First-principles data

- Cu on Si's site near the interface of pseudomorphic Si0.75Ge0.25 on Si(001), 2.0 Å into the Si from interface 1, at a site bonded to 4 Si: HSE (remark: one site in one model) Franck–Condon (vertical) charge transition level, 0 → -1, above the Si0.75Ge0.25 valence band edge 0.38 eV, lattice relaxation energy following the vertical 0 → -1 transition 0.15 eV, Franck–Condon (vertical) charge transition level, -1 → 0, above the Si0.75Ge0.25 valence band edge 0.09 eV, lattice relaxation energy following the vertical -1 → 0 transition 0.14 eV, ΔQ (0/-1) 2.4 amu^½ Å